First-principles data

thorium tritelluride (ThTe3) (No. 63) by r²SCAN+D4 => net spin moment 0.00 μB/atom
HgGa2SnP4 (No. 82) by r²SCAN+rVV10 => shear modulus 44 GPa, tensile modulus 111 GPa